[ωB97M(2)//PBE0-D3(BJ)] gas-phase reaction AsH → As + H: bond dissociation enthalpy at 298 K = 270.5 kJ mol⁻¹
[r2SCAN with semicore states] amorphous indium-zinc oxide (2:1 In:Zn), In atom (bonded to 6 O at 2.09 to 2.51 Å), quenched sample no. 1, free of defects (remark: such values missed their lab check, which had only other elements; a learned potential made the glass): ¹¹⁵In C_Q = 267 MHz
[rev-vdW-DF2//r2SCAN+rVV10] butanal adsorbed on amorphous SiO2 with 4.1 F per nm², coverage 0.69 per nm², reacted: its O on 1 Si, 1 of its C on 1 O, inserted into a surface bond, and in the surface 1 Si-O bond opened (remark: not checked against measurements; one small patch, and a learned potential made the glass; the surface is metastable, as it has a lower form; other products may be lower): energy of reactive adsorption from the gas phase, negative for exothermic adsorption = -1.03 eV
[RPBE//rev-vdW-DF2] splitting of adsorbed BH2N(C(CH3)(NCH3))(CH3) into surface-bound BH2 and N,N'-dimethylacetamidinate fragments on the (0001) face of ruthenium, Me-amd: N,N'-dimethylacetamidinate: forward barrier E_a,fwd, referenced to the adsorbed reactant = 0.70 eV, saddle-point energy with respect to the gaseous reactant = -0.64 eV
[scalar-relativistic CCSD(T)] an isolated pair of neutral Na and Rb atoms, lowest electronic state found, relative to the separate atoms (remark: not checked against measurements): energy relative to the separated atoms at R = 3 Å = -0.378 eV
[r2SCAN-D4/SMD//B3LYP-D4 with no outer waters] aqueous conversion of [Ta(O2)2(OH)(H2O)3] (distorted dodecahedral, singlet, ligand bound by 4 O) to [Ta(O2)2(OH)(H2O)2] (pentagonal bipyramidal, singlet, ligand bound by 4 O), balanced by liquid water; ligand, in any protonation state: peroxide (remark: not checked against measurements): standard Gibbs energy change (ΔG°, 25 °C) = -0.6 kJ mol⁻¹
[DFT (PBEsol)] perovskite SrTiO3 with 4 Ba for Sr in 8 formula units, one quasi-random cell, (001) film at 0% biaxial strain, space group Cc (remark: not checked against measurements; for one orientation of the dopants): lowest zone-center optical phonon frequency of the 40-atom cell without LO-TO splitting = 91 1/cm, Gamma-point frequency of the top optical branch (40-atom cell, nonanalytic term omitted) = 798 1/cm
[hybrid DFT (HSE06)] O vacancy in the vicinity of the a-InGaZnO4/a-SiO2 interface, d_int = 5.6 Å (in a-SiO2, from interface #1) (remark: one site in one model; one charge is only metastable; this method missed its lab check): Fermi level above the amorphous InGaZnO4 VBM at which charge states +2 and +1 have equal formation energy = 3.46 eV, Fermi level above the amorphous InGaZnO4 VBM at which charge states +1 and 0 have equal formation energy = 3.64 eV